Computed values

Within PBEsol on r²SCAN geometries, tantalum on a ruthenium site at an I2-type (0001) stacking fault in Ru (ruthenium metal) (P6₃/mmc, #194) (remark: not checked against measurements) is found to have a ΔE_seg (site adjacent to the fault plane, nearest position, negative = segregation favored) of -0.283 eV. Indium on a silicon site at an antiphase domain boundary lying on (110) in SiC (silicon carbide) (F4̄3m, #216) (translated along the interface relative to the ideal geometry, total charge -1) was studied in PBEsol on r²SCAN geometries (remark: not checked against measurements; the reference site may not be converged), where its ΔE_seg (site adjacent to the fault plane, nearest position, negative = segregation favored) equals 0.201 eV and its ΔE_seg (most favorable site near the fault, negative = segregation favored) equals -0.232 eV.